First-principles data

orthorhombic Ag2BaSnS4(001) with a tetragonal HfO2(001) overlayer was studied in r2SCAN+rVV10 with HSE06 band edges, where its valence offset (film less substrate) equals -3.43 eV and its conduction offset (film less substrate) equals 1.55 eV. a film of tetragonal AlInAs2(001) [zincblende (100)] on tetragonal ZnF2(100) was studied in r2SCAN+rVV10, where its work of separation equals 0.380 J/m², its shortest distance across equals 2.35 Å and its interface dipole equals -0.263 eV. Within DFT (r2SCAN), the interface between amorphous Al0.8Dy0.2O1.5 and GaN (remark: a learned potential made the glass) is found to have an insulator density of 4.12 g/cm³ and an insulator's optical permittivity of 2.86. cubic BaSnO3(110) with an orthorhombic ScAlO3(100) overlayer was studied in r2SCAN+rVV10 with HSE06 band edges, where its valence offset (film less substrate) equals 0.275 eV and its conduction offset (film less substrate) equals 4.23 eV. rhombohedral La2GeI2(0001) with a trigonal Mg4Ta2O9(0001) overlayer was studied in r2SCAN+rVV10 with HSE06 band edges, where its valence offset (film less substrate) equals -1.32 eV and its conduction offset (film less substrate) equals 3.93 eV. Within r2SCAN+rVV10 with HSE06 band edges, hexagonal BeO(10-10) with a monoclinic In6S7(001) overlayer is found to have a valence offset (film less substrate) of 2.76 eV and a conduction offset (film less substrate) of -6.13 eV. F-43m GaP(100) on F-43m ZnS(100), fit 2 was studied in r2SCAN+rVV10, where its work of separation equals 3.03 J/m², its shortest distance across equals 2.30 Å and its interface dipole equals -0.661 eV. Within r2SCAN+rVV10, Fm-3m Ca(111) on R-3m Bi2Te2Se(0001) (remark: this method failed a lab check: work of separation) is found to have a work of separation of 1.42 J/m². Zr2S [No. 194] was studied in DFT (r2SCAN), where its mass that the first step takes up as Mg equals 11.3 %. Zr3Hf [No. 194] was studied in DFT (r2SCAN), where its bulk modulus equals 99 GPa. Within HSE06 + spin-orbit coupling, Ge/Si0.34375Ge0.53125Sn0.125 on Si0.1875Ge0.8125(001) is found to have an electron barrier from the first layer into the second of -0.0787 eV, a hole barrier from the first layer into the second of 0.0994 eV, a calculated first layer's gap of 0.710 eV and a calculated second layer's gap of 0.730 eV. Within DFT (r2SCAN), nickel in copper at 700 K is found to have a free energy of segregation to grain boundaries of -0.050 eV, a segregation energy at the deepest site of -0.027 eV and a volume added per dissolved atom of -1.34 Å³.